Calculations on one NO molecule in amorphous As2Se3 (at one cell's bottleneck, centred 1.89 Å from the nearest atom of the undisturbed glass, closest contact N to As 2.17 Å) with r2SCAN on r2SCAN+rVV10 geometries (remark: not checked against measurements; a learned potential made the glass; the search can miss sites where the gas takes an electron or reacts; what the saddle joins is unconfirmed; the gas is partly an ion, which semilocal DFT favours) yield a permeation activation energy EP (maximum along the most favorable pathway through the glass, measured from the free gas) of 0.76 eV and an ETS − E_min for diffusion (TS: highest point of the easiest path through the glass, min: lowest-energy site) of 0.86 eV.
With r2SCAN+rVV10, we obtain for one CH4 molecule in non-crystalline GeSe2 (at one cell's bottleneck, centred 2.25 Å from the nearest atom of the undisturbed glass, closest contact H to Se 2.77 Å) (remark: not checked against measurements; a learned potential made the glass) a permeation activation energy EP (maximum along the most favorable pathway through the glass, measured from the free gas) of 0.71 eV, an ETS − E_min for diffusion (TS: highest point of the easiest path through the glass, min: lowest-energy site) of 1.01 eV and a zero-point energy correction to the permeation barrier of 0.06 eV.
With r2SCAN+rVV10, we obtain for one Ne atom in amorphous MgSiO3 (at one cell's bottleneck, in a ring of 3 Mg, 3 Si and 6 O atoms, centred 1.63 Å from the nearest atom of the undisturbed glass, closest contact Ne to O 2.33 Å) (remark: not checked against measurements; a learned potential made the glass; bonds of the glass change) a permeation activation energy EP (maximum along the most favorable pathway through the glass, measured from the free gas) of 1.63 eV, an ETS − E_min for diffusion (TS: highest point of the easiest path through the glass, min: lowest-energy site) of 1.54 eV and a zero-point energy correction to the permeation barrier of 0.03 eV.
Calculations on one Cl2 molecule in organosilica glass (SiCOH) with equimolar CH3 and Si (model composition Si22C22O33H66) with r2SCAN+rVV10 (remark: not checked against measurements; the glass is a bond-switching model; for the intact gas, which may also react with the glass; in some cells what the saddle joins is unconfirmed, or the barrier is only a lower bound for its path, or a lower path may be missing, or one of the path's saddles is unconfirmed, so the barrier may be too low, or the top is approximate, as no saddle converged) yield a permeation energy barrier ΔE_perm (top of the easiest pathway through the glass, with the free gas as zero), median value for 5 cells of 0.35 eV, an activation energy for permeation with ZPE correction (peak of the most favourable route through the glass, measured from the free gas, median across 5 cells) of 0.38 eV, a 5-cell median of the bottleneck energy on the easiest diffusion path through the glass, relative to the most stable site of 0.85 eV and a ZPE-corrected diffusion barrier (highest point on the lowest-barrier path through the glass, relative to the most stable site, median of 5 cells) of 0.86 eV.